{"formula": "BiTi2O5", "sg": "Pbam", "xc": "r2SCAN+U+rVV10", "net moment [μB per atom]": 0.00}
{"formula": "ZnNiCoScO5", "sg": "P3m1", "xc": "r2SCAN+U", "remark": "the magnetic order is undecided", "net moment [μB per atom]": 0.00}
{"formula": "HfTi7", "sg": "Fm-3m", "xc": "r²SCAN", "net moment [μB per atom]": 0.00}
{"formula": "Sr2ThSe4", "sg": "Pbam", "xc": "r²SCAN", "net moment [μB per atom]": 0.00}